DFT results

Task: estimate the r2SCAN meta-GGA result for Cu2GaAlS4 in Pmn21.
Answer: formation energy -0.8 eV per atom